DFT results

Crystal; Space group; Method; Theoretical Eg [eV]
Sc4CoPt3 intermetallic; Pmmm; r²SCAN; 0.0
ScRu2Sn; P4/mmm; r²SCAN; 0.0
C9H14BrN; P2_1; HSE; 5.1
Ra2PCl; R-3m; HSE; 1.9